Simulation summary

IrLa4AsS2 (P2/m) by r2SCAN+rVV10 -> Bader volume averaged over La sites 22.4 Å³, Bader volume averaged over Ir sites 33.3 Å³, Bader volume averaged over As sites 33.4 Å³, Bader volume averaged over S sites 29.8 Å³